Crystal, Case, Method, "d(Ni_ads–Si_surf), shortest [angstrom]", Shortest bond between an Ni atom of the adsorbate and an Ni atom of the surface [angstrom], Longest nickel-carbon bond length in the adsorbate [angstrom], Longest intra-adsorbate C-C bond length [angstrom]
NiCp adsorbed on Si-terminated NiSi2(111) precovered with 15.6 Ni per nm², supercell area of 1.15 nm², rev-vdW-DF2, 2.39, 2.41, 2.19, 1.44